First-principles data

| Compound | System | Theory | Remark | Induced out-of-plane polarisation at a field of 1 MV/cm, in the softer sense [μC/cm2] | out-of-plane Wst at 1 MV/cm (softer field polarity) [J/cm³] |
|---|---|---|---|---|---|
| Si-substituted rutile TiO₂ (1 Si_Ti per 8-f.u. cell) | (110) film clamped to the lattice of SnO2, space group P1, the ideal rutile cell's axes a ≤ b, single domain at 0 K and fixed strain | DFT-PBEsol | the same calculation in r2SCAN+rVV10 missed its lab check; for one orientation of the dopants; the cell is polar, so this may be a frozen ferroelectric's response; r2SCAN+rVV10 missed a lab check of how strain shifts anatase's soft mode; undoped rutile TiO2 comes out much too soft | 3.09 | 1.54 |
| perovskite modification of SrTiO₃ | (110) film at +0.5% biaxial strain, space group Cc, pseudocubic axes a ≤ b, single domain at 0 K and fixed strain | DFT-PBEsol | the same calculation in r2SCAN+rVV10 missed its lab check; functionals disagree on how polar it is; seems to include a switch that may be irreversible; the cell is polar, so this may be a frozen ferroelectric's response; r2SCAN+rVV10 missed a lab check of how strain shifts anatase's soft mode; omits the quantum motion that keeps real SrTiO3 non-polar | 42.12 | 5.38 |
| rutile cell of 8 TiO₂ formula units with 2 Ti replaced with Al and 1 O atom removed | lowest-energy configuration found, (101) film under +1% biaxial strain, space group P1, ideal rutile axes, single domain, 0 K, constant strain | DFT (LDA) | the same calculation in r2SCAN+rVV10 missed its lab check; r2SCAN+rVV10 missed a lab check of how strain shifts anatase's soft mode; undoped rutile TiO2 comes out much too soft | 5.24 | 2.61 |
| 4-formula-unit SrTiO₃ perovskite supercell with 1 Zr substituted for Ti | (001) film biaxially strained by +2%, space group P1, axes apc ≤ bpc, single-domain state at 0 K, mechanically clamped | r2SCAN+rVV10 with PBEsol's Born charges and ε∞ | this method missed its lab check; for one orientation of the dopants; seems to include a switch that may be irreversible; the cell is polar, so this may be a frozen ferroelectric's response; r2SCAN+rVV10 missed a lab check of how strain shifts anatase's soft mode; omits the quantum motion that keeps real SrTiO3 non-polar | 23.11 | 2.52 |
| rutile cell of 8 TiO₂ formula units with 2 Ti replaced with Sc and 1 O atom removed | lowest arrangement found, (110) film clamped to the lattice of IrO2, space group Imm2, the ideal rutile cell's axes a ≤ b, single domain at 0 K and fixed strain | DFT (LDA) | the same calculation in r2SCAN+rVV10 missed its lab check; for one orientation of the dopants; r2SCAN+rVV10 missed a lab check of how strain shifts anatase's soft mode; undoped rutile TiO2 comes out much too soft | 1.85 | 0.93 |
| rutile cell of 8 TiO₂ formula units with 1 Ti replaced with Mg and 1 O atom removed | lowest-energy site configuration examined, film of (001) orientation biaxially strained to +2%, P1 space group, axes as in ideal rutile with b ≥ a, single domain at 0 K with the cell held fixed | DFT-PBEsol | the same calculation in r2SCAN+rVV10 missed its lab check; functionals disagree on whether it's polar; the cell is polar, so this may be a frozen ferroelectric's response; r2SCAN+rVV10 missed a lab check of how strain shifts anatase's soft mode; undoped rutile TiO2 comes out much too soft | 14.87 | 6.89 |
| perovskite SrTiO3 | (110) film clamped to the lattice of SrIrO3, space group Cc, pseudocubic axes a ≤ b, single domain at 0 K and fixed strain | r2SCAN+rVV10 with PBEsol's Born charges and ε∞ | this method missed its lab check; seems to include a switch that may be irreversible; the cell is polar, so this may be a frozen ferroelectric's response; its symmetry isn't settled; r2SCAN+rVV10 missed a lab check of how strain shifts anatase's soft mode; omits the quantum motion that keeps real SrTiO3 non-polar | 32.12 | 5.30 |
| rutile cell of 8 TiO₂ formula units with 1 Ti replaced with Mg and 1 O atom removed | lowest-energy configuration found, (110) film coherently strained to IrO₂, space group Cm, ideal rutile axes with a ≤ b, single domain at 0 K and constant strain | r2SCAN+rVV10 with PBEsol's Born charges and ε∞ | this method missed its lab check; functionals disagree on whether it's polar; for one orientation of the dopants; the cell is polar, so this may be a frozen ferroelectric's response; r2SCAN+rVV10 missed a lab check of how strain shifts anatase's soft mode; undoped rutile TiO2 comes out much too soft | 6.83 | 3.42 |
| perovskite SrTiO3 with 1 La for Sr and 1 Al for Ti in 4 formula units | lowest arrangement found, (001) film clamped to the lattice of LaNiO3, space group P2, pseudocubic axes a ≤ b, single domain at 0 K and fixed strain | DFT (LDA) | the same calculation in r2SCAN+rVV10 missed its lab check; for one orientation of the dopants; r2SCAN+rVV10 missed a lab check of how strain shifts anatase's soft mode; omits the quantum motion that keeps real SrTiO3 non-polar | 5.57 | 2.76 |